When the (102) surface of BeGaAlTe4 in I-4 (against: TiO2) is calculated with band alignment in G0W0 (on r2SCAN's bands), the one-shot GW hole barrier ΔEv from TiO2 (rutile) is -1.85 eV and the lower of the G0W0 electron and hole injection barriers from rutile TiO2 is -1.85 eV.
When a (103) slab of CdGaAlTe4 in I-4, #82 (against: TiO2) is calculated with band alignment in G0W0 (on r2SCAN's bands), the one-shot GW hole barrier ΔEv from TiO2 (rutile) is -1.71 eV and the lower of the G0W0 electron and hole injection barriers from rutile TiO2 is -1.71 eV.
When the (100) surface of ZnGaAlSe4 in I-4 is calculated with band alignment in G0W0 (on r2SCAN's bands), the one-shot GW hole barrier ΔEv from TiO2 (rutile) is -0.28 eV and the lower of the G0W0 electron and hole injection barriers from rutile TiO2 is -0.28 eV.